| Crystal | Functional | Areal energy density of the interface [J m⁻²] |
|---|---|---|
| RhO<sub>2</sub>/InP (100) metal-semiconductor junction | r²SCAN | -3.59 |